## TlMo2O2Cl7 in Pmmn
r2SCAN+U+rVV10 results
magnetization M: 0.0 μB/atom

## La2PdAu3Ge4 in P4mm, (100) surface, ending in LaPdAuGe2 over LaAu2Ge2
r2SCAN meta-GGA results
WF: 4.1 eV

## BiSbTe3 in P21/m, (10-2) surface, ending in Te over BiTe, Sb and Te, from the bulk band edges
r2SCAN+rVV10 results
electron affinity (EA): 4.5 eV

## Ag2RuO2F4 (2 0 -1) in C2/m, 2 F termination above Ag, from the bulk band edges
HSE06 hybrid DFT results
electron affinity (EA): 6.4 eV

## Nb2MoRh (1 0 1) in P4/mmm, Mo termination above Nb and, on the other side, Nb termination above Rh
r2SCAN meta-GGA results
surface energy γ̄ (mean of top and bottom surfaces): 2.59 J m-2
mean tensile surface stress averaged over in-plane directions: 2.6 N/m

## La4RuN in C2/m
r2SCAN+rVV10 results
local magnetic moment on Ru: 0.07 μ_B

## MnNi4 (1 2 1) in I4/m, MnNi4 termination above MnNi4
r2SCAN meta-GGA results
sphere-integrated magnetisation of the outermost nickel atoms: 0.80 μ_B
sphere-integrated magnetisation of the outermost manganese atoms: 3.88 μ_B

## BiAl2S4 in P4/nnc, chlorine incorporated on the sulfur sublattice (ClS)
r2SCAN with HSE06 band edges results
remark: further charges may be stable
emission FWHM at 300 K for hole capture in charge state -1: 0.61 eV

## Ti2GeSi in Amm2, neutral germanium vacancy (VGe), Ge-rich regime
r2SCAN meta-GGA results
E_f: 2.5 eV

## Ca2MgAs2 in Cmc21, neodymium incorporated on the calcium sublattice (NdCa), on the 4a site, fractional coordinates 0, 0.2, 0.34
r2SCAN+rVV10 with HSE06 band edges results
remark: 4f levels left out
(+/0) defect level above the top of the valence band: 1.86 eV
(+/0) defect level below the bottom of the conduction band: 0.04 eV

## NiPtF6 (01-12) in R-3, half a layer of F termination above 2 F and NiPt, from the bulk band edges
r2SCAN+U results
electron affinity (EA): 6.2 eV

## CrSnO4 (1 0 0) in Cmmm, O termination above CrSnO2
r2SCAN meta-GGA results
surface formation energy: 1.2 J m-2

## Ca5As4P4 (0 1 0) in C2/m, Ca termination above CaAs2, from the bulk band edges
r2SCAN meta-GGA results
E_vac − E_VBM: 3.8 eV

## MgHf2O5 (1 1 0) in Cmcm, 2 O termination above O
r2SCAN meta-GGA results
surface formation energy: 1.0 J m-2

## KLi2AsSe4 in I-42m, Mo on As's site
HSE06 hybrid DFT results
remark: further charges may be stable
(+/0) defect level above the top of the valence band: 0.99 eV
(+/0) defect level below the bottom of the conduction band: 0.81 eV

## β-silicon nitride in P63/m, phosphorus-germanium pair (PSi–GeSi)
r2SCAN meta-GGA results
remark: Ge_Si–P_Si(-3) has rearranged away from the named sites; some electrons of Ge_Si–P_Si(-3) may be the host's own
metastable (2-/3-) defect level above the top of the valence band: 4.07 eV

## Ba4Mo3O10 (1 0 3) in I4/mmm, Ba termination above O, O, MoO and Ba
r2SCAN meta-GGA results
WF: 1.7 eV

## ScFe4Si2 (1 0 0) in Pnnm, Fe termination above Fe and Si
r2SCAN meta-GGA results
WF: 4.1 eV

## CrAu4 in I4/m, (101) surface, ending in Au over Au and Cr
r2SCAN meta-GGA results
sphere-integrated magnetisation of the outermost chromium atoms: 3.79 μ_B

## beta-gallium oxide, tin-sulfur pair (SnGa–SO)
HSE06 hybrid DFT results
(3+/+) defect level above the top of the valence band: 1.15 eV
(3+/+) defect level below the bottom of the conduction band: 3.03 eV

## NaPbB5O9 in P21/c, dysprosium incorporated on the sodium sublattice (DyNa)
r2SCAN with HSE06 band edges results
remark: further charges may be stable
number of unpaired electrons outside 4f shells in charge state +2: 0.00
number of unpaired electrons outside 4f shells in charge state +1: 1
number of unpaired electrons outside 4f shells in charge state 0: 0.00

## Cu2Fe2Ge4O13 (0 0 1) in P21/m, 2 O termination above Ge
r2SCAN+U results
surface formation energy: 1.1 J m-2

## Ni0.25Zn0.75TiO3 in R-3, configurationally random alloy
r2SCAN+U results
ΔHf: -2.6 eV/atom

## Sc3Sb2Te in Immm, scandium vacancy migration, path: the easiest
r2SCAN+rVV10 on a learned potential's paths results
migration energy barrier: 1.88 eV